{"compound": "orthorhombic Te2SeO7", "space_group": "#31", "system": "N atom occupying a Se lattice site (N_Se)", "method": "r2SCAN+rVV10, against HSE06's band edges", "donor energy level below the bottom of the conduction band [eV]": 2.80, "acceptor energy level EA measured from the top of the valence band [eV]": 1.75, "defect emission peak energy [eV]": 1.86, "classical capture barrier [eV]": 0.84}
{"compound": "monoclinic BaSn2S3 (barium tin sulfide)", "space_group": "#11", "system": "Na interstitial (Na_i)", "method": "r2SCAN+rVV10, against HSE06's band edges", "donor energy level below the bottom of the conduction band [eV]": 0.29, "acceptor energy level EA measured from the top of the valence band [eV]": 1.59, "depth of the defect's deepest level from the nearer band edge [eV]": 0.29}
{"compound": "eulytine (bismuth orthosilicate)", "system": "Mg interstitial (Mg_i)", "method": "r2SCAN, against HSE06's band edges", "donor energy level below the bottom of the conduction band [eV]": 2.09, "depth of the defect's deepest level from the nearer band edge [eV]": 2.09}
{"compound": "α-cristobalite SiO2", "space_group": "P41212", "system": "interstitial Li", "method": "r2SCAN, against HSE06's band edges", "donor energy level below the bottom of the conduction band [eV]": 1.80, "depth of the defect's deepest level from the nearer band edge [eV]": 1.80}
{"compound": "hexagonal BiTa7O19 (bismuth tantalum oxide)", "space_group": "#188", "system": "P interstitial (P_i)", "method": "r2SCAN, against HSE06's band edges", "donor energy level below the bottom of the conduction band [eV]": 1.05, "acceptor energy level EA measured from the top of the valence band [eV]": 3.36, "depth of the defect's deepest level from the nearer band edge [eV]": 2.04}
{"compound": "alpha-bismuth tetratitanate", "system": "Sn atom occupying a Bi lattice site (Sn_Bi)", "method": "r2SCAN, against HSE06's band edges", "donor energy level below the bottom of the conduction band [eV]": 1.57, "acceptor energy level EA measured from the top of the valence band [eV]": 2.03, "depth of the defect's deepest level from the nearer band edge [eV]": 1.57}
{"compound": "cubic pyrochlore scandium pyrogermanate", "system": "P interstitial (P_i)", "method": "r2SCAN, against HSE06's band edges", "donor energy level below the bottom of the conduction band [eV]": 2.13, "acceptor energy level EA measured from the top of the valence band [eV]": 3.47, "depth of the defect's deepest level from the nearer band edge [eV]": 2.17}
{"compound": "ZnBe3Se4", "space_group": "P-43m", "system": "Tl on Zn's site", "method": "r2SCAN, against HSE06's band edges", "donor energy level below the bottom of the conduction band [eV]": 1.22, "acceptor energy level EA measured from the top of the valence band [eV]": 2.84, "depth of the defect's deepest level from the nearer band edge [eV]": 1.22}
{"compound": "orthorhombic Mg2CdSeS2", "space_group": "#36", "system": "As atom occupying a Se lattice site (As_Se)", "method": "r2SCAN+rVV10, against HSE06's band edges", "donor energy level below the bottom of the conduction band [eV]": 2.70, "acceptor energy level EA measured from the top of the valence band [eV]": 1.50, "depth of the defect's deepest level from the nearer band edge [eV]": 1.50}
{"compound": "orthorhombic InAlN2 (indium aluminum nitride)", "space_group": "#33", "system": "Cu atom occupying an In lattice site (Cu_In)", "method": "r2SCAN, against HSE06's band edges", "donor energy level below the bottom of the conduction band [eV]": 1.99, "acceptor energy level EA measured from the top of the valence band [eV]": 1.63, "depth of the defect's deepest level from the nearer band edge [eV]": 1.15}
{"compound": "monoclinic Bi14Mo5O36 (bismuth molybdenum oxide)", "space_group": "#5", "system": "Ag interstitial (Ag_i)", "method": "r2SCAN, against HSE06's band edges", "donor energy level below the bottom of the conduction band [eV]": 0.67, "acceptor energy level EA measured from the top of the valence band [eV]": 2.97, "depth of the defect's deepest level from the nearer band edge [eV]": 0.68}
{"compound": "monoclinic Hg2Ge2AsP3", "space_group": "#5", "system": "F interstitial (F_i)", "method": "r2SCAN, against HSE06's band edges", "donor energy level below the bottom of the conduction band [eV]": 0.12, "acceptor energy level EA measured from the top of the valence band [eV]": 0.36, "depth of the defect's deepest level from the nearer band edge [eV]": 0.12}